Calculated properties

| Crystal | Space group | System | Theory | Remark | Result |
|---|---|---|---|---|---|
| β-gallia | C2/m | Si_{Ga}-C_{O} complex, charge -1, at a 4-fold site of O and a 4-fold site of Ga, Cs symmetry, atom: the defect's Si, with 3 O and 1 C as neighbours | r²SCAN | - | single-atom (Einstein) wavenumber (stiffest axis, with all other atoms held) 611 cm-1; single-atom (Einstein) wavenumber (middle axis, with all other atoms held) 584 cm-1; single-atom (Einstein) wavenumber (softest axis, with all other atoms held) 543 cm-1 |
| cubic hafnium monocarbide | Fm-3m | in tension along [110], other stresses relaxed | r²SCAN | - | distance between the Hf-C neighbours that the load stretches most (at 12.5% tensile strain) 2.450 Å; distance between the Hf-C neighbours that the load stretches most (at 15% tensile strain) 2.479 Å |
| HfSiO4 | I41/amd | Si on Hf's site next to Y on Hf's site, charge 0, spin 1/2, about Cs symmetry, nucleus: Hf with 8 O at 2.08 to 2.29 Å, 4.13 Å from the atom with the most spin | DD-PBE0 on HSE06 geometries | a lower, rearranged state exists; the isotropic part lacks core polarization | isotropic ¹⁷⁷Hf hyperfine coupling a -1.51 MHz; axial ¹⁷⁷Hf hyperfine coupling b (A∥ = a + 2b) 0.14 MHz |
| bare TiO2 anatase (101) surface | - | Cl atom (bonded to Si, and to Ti of the surface; one of 2 alike) of intact adsorbed SiHCl3, coverage 0.86 per nm² | PBEsol ΔSCF on r²SCAN+rVV10 geometries | its lab check passed, but had no case like this; at best metastable, as a reacted form is lower | core-level Cl 2p3/2 binding energy (from the vacuum level of the adsorbate-free surface, calibrated to one measured line) 205.90 eV |
| gallium(III) phosphide | - | Mn_{i} | r²SCAN with HSE06 band edges | a lower state may be missing | zero phonon line (electron capture at charge +2) 1.18 eV; relaxation energy (electron capture at charge +2) 0.14 eV; mean phonon energy (electron capture at charge +2) 28 meV; lower bound on the Huang Rhys factor (electron capture at charge +2) 5.1; classical barrier to nonradiative capture (electron capture at charge +2) 1.87 eV; emission width at 300 K (electron capture at charge +2) 0.21 eV |
| CH3Cl(ads) on NiAl(100) with Al termination | - | - | rev-vdW-DF2 | - | zero-point energy change on adsorption 0.02 eV; net Bader charge on the adsorbate -0.14 e; work function change on adsorption (one adsorbate per 1.0 nm²) -0.71 eV; highest harmonic wavenumber of the adsorbate 3087 cm-1 |
| second transition state in the aqueous cleavage of the Si-Si bond of Si(NH2)3-SiH3 (a cluster model of silicon-rich nitride) by OH⁻ | - | 3 further explicit waters, etchant at 1 mol/L, associative path; at this point: Si-Si breaks | B3LYP-D4/C-PCM | - | Si-Si distance (bond to the leaving group) 2.911 Å; magnitude of the imaginary frequency 120 cm-1 |
| (0001) surface of β-Si3N4 covered with NH2 (6.0 nm⁻²) and NH (6.0 nm⁻²) | - | reaction N-H* + GeMe4 → N-GeMe3* + CH4 (first ligand exchange), 1.50 nm² cell | HSE06-D3(BJ)//r²SCAN+rVV10 | r2SCAN+rVV10 missed its lab check on barriers | activation barrier (from the adsorbed state) 2.48 eV; transition-state energy (relative to the separated reactants) 1.99 eV; reverse barrier (from the adsorbed products) 2.84 eV; overall barrier (largest rise from any state to a later one, desorption included) 2.48 eV |